Calculated properties

BaS2 [Immm], +3.6% biaxial strain in the (010) plane; MACE-MPA-0+D3(BJ) (machine-learned potential); lowest optical-branch frequency at the BZ center (negative for an imaginary mode) 50.15 cm^-1
Ag3CuCl4 [I-42m]; DFT-HSE06; V/N 25.6 Å^3/atom
Cs5AgCl4 [I4/mmm]; DFT-r2SCAN; lowest optical-branch frequency at the BZ center (negative for an imaginary mode) 14.95 cm^-1
C2SSiTi4 [No. 187]; DFT-PBEsol (remark: without LO-TO splitting); ω_max(Γ) 637 cm^-1
intermetallic TiAgZnIn [No. 35]; DFT-HSE06; density of states within about 0.4 eV of the Fermi energy 0.419 states/eV per atom
Al6P5Sb [No. 156]; PET-OMat-S (machine-learned potential) (remark: without LO-TO splitting); ω_max(Γ) 449 cm^-1
Se2SnTe2Ti [No. 5]; DFT-r2SCAN; V/N 34.5 Å^3/atom
Sr2NiO2F2 [I4/mmm]; MACE-MPA-0 (machine-learned potential); C44 32.38 GPa; isotropic Poisson ratio (VRH) 0.248; polycrystalline longitudinal sound velocity 5.109 km/s; transverse wave speed cT in a polycrystalline solid 2.956 km/s; Debye temperature (elastic) 394.7 K